[r2SCAN] monoclinic Ni₂PdPtSi₂ (P2₁/m), 2 + 2 superlattice: formation energy from the elements = -0.66 eV atom⁻¹
[optPBE-vdW] tetragonal CaMgGeSiN₄ (I4̄), 1 + 1 superlattice: volume per atom = 12.1 A^3/atom